1. cubic Y2O3 (space group Ia-3), Al on Y's site next to Ca on Y's site, charge 0, spin 1/2, on the Y site with 6 O at a mean 2.28 Å and the Y site with 6 O at a mean 2.28 Å, about C1 symmetry, nucleus: Y with 6 O at 2.24 to 2.35 Å, 5.0 Å from the atom with the most spin: r²SCAN on HSE06 geometries (remark: a lower, rearranged state exists; the isotropic part lacks core polarization) isotropic hyperfine constant a of yttrium-89 -0.55 MHz, anisotropic ⁸⁹Y hyperfine parameter b (A∥ = a + 2b) -0.60 MHz